Simulation summary

| Formula | System | Functional | Remark | Result |
|---|---|---|---|---|
| non-crystalline Ga-Zn oxide of metal composition Ga:Zn = 1:2 | O atom (bonded to 3 Ga; 2.58 Å from the defect) at an O vacancy (charge 0; the missing O was bonded to 1 Ga and 2 Zn; nearest metals Ga at 1.5 Å, Zn at 1.6 Å, Zn at 2.0 Å, Ga at 3.1 Å and Zn at 3.6 Å) | HSE06 on r²SCAN geometries | such values missed their lab check; a learned potential made the glass | NQCC C_Q for ¹⁷O 4.66 MHz |
| the gas-phase dissociation CH2FCF3 → CF3 + CH2F | parent molecule: 1,1,1,2-tetrafluoroethane | CCSD(T)//ωB97X-D3(BJ) | not checked against measurements | dissociation energy at 0 K 4.18 eV |
| gas-phase dissociative ionization e⁻ + PH2(OEt) → PH(OEt) + H⁺ + 2 e⁻ | - | r²SCAN-D4//ωB97X-D3(BJ) | not checked against measurements | thermodynamic threshold (T = 0 K) 16.76 eV |
| interfacial Ti in the Mo(110)/N-TiN(111) coincidence interface (N-terminated TiN) | one solute atom per 0.98 nm², with TiN strained 0.2% and -2.7% to fit a 14:13 surface-cell match at 0.8° rotation | PBEsol | not checked against measurements; an idealized interface, with no sites tried inside the TiN | min E_seg vs. substitutional solute in bulk Mo (E_seg < 0: segregation favored) -1.14 eV |